Computed values

* Ba2CrO5SV (I4mm, no. 107): r²SCAN (remark: not the ground state) formation enthalpy -2.44 eV/atom
* H4SnP2F2 (C2/m): rVV10 formation enthalpy -0.67 eV/atom
* GaLa2Rh (P4/mmm, no. 123): WC formation enthalpy -0.55 eV/atom
* CaCd2Mg2 (I4/mmm, no. 139): PET-OMat-S (machine-learned potential) formation enthalpy -0.19 eV/atom
* ordered W0.5Mo0.5Rh (P4/mmm, no. 123): SOGGA formation enthalpy -0.19 eV/atom
* S3Se3Sn2Ti (P3m1, no. 156): SCAN (remark: doubtful: it includes the strain energy of another functional's geometry) formation enthalpy -0.70 eV/atom
* CoPd3Si8 (Pm-3m, no. 221): HSE06 formation enthalpy -0.27 eV/atom
* Al2Cu3 (I4/mmm, no. 139): PBEsol formation enthalpy -0.21 eV/atom; vs measured: Al2Cu3 (phase not stated): formation enthalpy = -26.2 kcal/mol (298 K)
* CrTaW2 (Imm2, no. 44): MACE-MPA-0 (machine-learned potential) formation enthalpy 0.01 eV/atom
* Cd3Mg3S4Te2 (P3m1, no. 156): r2SCAN+SOC formation enthalpy -1.01 eV/atom
* CaRhZn2 (R3m, no. 160): HSE06 formation enthalpy -0.42 eV/atom
* H4Rb4S3Te (Cm, no. 8): PBEsol formation enthalpy -0.60 eV/atom
* Ca3Cl3SSe2Tl3 (Cm, no. 8): rVV10 formation enthalpy -1.67 eV/atom
* AgLaMg4 (P4/mmm, no. 123): WC formation enthalpy -0.13 eV/atom
* CMgSbSc2 (P4/mmm, no. 123): r²SCAN formation enthalpy -0.76 eV/atom
* AuCuHfZn (F-43m, no. 216): r2SCAN+SOC formation enthalpy -0.34 eV/atom
* Ca6SeS5 (P-62m): HSE06 formation enthalpy -2.22 eV/atom
* P2V3Zr (I4mm, no. 107): LDA (remark: doubtful: it includes the strain energy of another functional's geometry) formation enthalpy -0.92 eV/atom
* GeW7 (Pm-3, no. 200): LDA (remark: doubtful: it includes the strain energy of another functional's geometry) formation enthalpy 0.16 eV/atom
* BLaRh2Ru (P4/mmm, no. 123): OFR2 formation enthalpy -0.49 eV/atom
* MgO8S2Sr (R-3, no. 148): HSE06 formation enthalpy -2.15 eV/atom
* AlC2GaY6 (Fm-3m, no. 225): MACE-MPA-0 (machine-learned potential) formation enthalpy -0.48 eV/atom
* FH2MgRb (P4/mmm, no. 123): r2SCAN-L formation enthalpy -1.35 eV/atom
* chalcopyrite In0.5Ga0.5P (I-42d, no. 122): PBEsol formation enthalpy -0.30 eV/atom
* lead(II) metasilicate (PbSiO3) (Pm-3m, no. 221): optPBE-vdW formation enthalpy -1.95 eV/atom; vs measured: PbSiO3 (phase not stated): formation enthalpy = -1145.7 kJ/mol (298 K)
* ClFRb (I4/mmm, no. 139): SevenNet-0 (machine-learned potential) formation enthalpy -1.83 eV/atom
* C3GeSi3Sn (Amm2, no. 38): LDA (remark: doubtful: it includes the strain energy of another functional's geometry) formation enthalpy 0.27 eV/atom
* AlGe2PdSr (I-4m2, no. 119): BLYP formation enthalpy -0.56 eV/atom
* O8Sr3TaV (R3m, no. 160): PBEsol formation enthalpy -2.95 eV/atom
* Mg2O3Zn (Immm, no. 71): PBEsol formation enthalpy -2.32 eV/atom
* AsCd4P2Rb (R-3m, no. 166): MACE-MPA-0 (machine-learned potential) formation enthalpy -0.22 eV/atom
* Ag2BaO4Sn (I222, no. 23): PBEsol formation enthalpy -1.30 eV/atom